Calculated properties

When the reaction Ge-Ge + H2S → Ge-SH + H-Ge of one molecule with one Ge-Ge bond in glassy GeSe (one scissile bond of 2.59 Å chosen for a low-energy transition state, 3 Se and 1 Ge around the attacked Ge, 2 Se and 2 Ge around the leaving Ge at 95°, 100° and 168° to the scissile bond) is calculated with PBE0-D3(BJ) on r2SCAN+rVV10 geometries (remark: a learned potential made the glass), the calculated band gap at Γ of the host cell before the molecule is added is 1.92 eV, the calculated E_g(Γ) of the cell in the reactant complex is 1.80 eV and the calculated supercell band gap at Γ in the product state is 1.86 eV.

We ran BEEF-vdW on rescaled rev-vdW-DF2 geometries on nitrogen ingress at the (110) face of niobium (1.6 N nm⁻², initial state: lowest-energy site ≤ 2.15 Å deep, final state: lowest-energy site 2.15–4.3 Å deep) (remark: the same calculation in rev-vdW-DF2 missed its lab check) and found that its effective barrier for the overall process, ZPE not included is 1.45 eV.

When a vacancy–P defect pair (Vac_Si–P_Si) in alpha-quartz silicon dioxide (P3_221) (total magnetic moment 2 μB for q = +1 and 1 μB for q = 0) is calculated with DD-r2SCAN, the mass-weighted lattice relaxation ΔQ between the +1 and 0 charge states is 8.49 amu^½ Å and the largest atomic displacement between the +1 and 0 charge states is 1.21 Å.

When the reaction Hf(acac)4* → Hf vacancy + Hf(acac)4(g) at a top Hf atom (originally bonded to 6 F) on (-111)-oriented HfF4 surface (1.78 nm² slab cell) is calculated with rev-vdW-DF2//r2SCAN+rVV10 (remark: not checked against measurements; a state may be metastable; crowded by its periodic images), the desorption energy of the etching product is 2.41 eV.